Q: What does r²SCAN give for the (310) surface of CaPbAl4O8 in Imm2?
A: The surface energy σ is 1.63 J m-2.

Q: What does r²SCAN+rVV10 give for SnGeSe2 (001) in Pmc2_1?
A: The surface energy σ is 0.29 J m-2.

Q: What does r²SCAN give for Fe3Al (311) in Fm-3m?
A: The surface energy σ is 2.21 J m-2.

Q: What does r²SCAN give for the (0001) surface of CaAlSiH in P3m1?
A: The surface energy σ is 0.78 J m-2.